| Formula | System | Functional | Remark | Intensity-weighted band center in the harmonic approximation [1/cm] |
|---|---|---|---|---|
| a-SiO₂ (4.1 OH/nm²) | band of the rock of CH3 bonded to C (mixed with the rock of CH3 bonded to N; C-C stretch of CH3 bonded to C; the highest in wavenumber of 3 such; 3 modes per cell) at the reacting site before the step O-H* + O-Hf(NEtMe)3* → (O)2Hf(NEtMe)2* + HNEtMe (earlier: Hf(NEtMe)4 binds at O-H and loses NEtMe as HNEtMe), simulation cell of 1.5 nm² | rev-vdW-DF2 | such values missed their lab check in r2SCAN+rVV10; one small patch, and a learned potential made the glass | 1048 |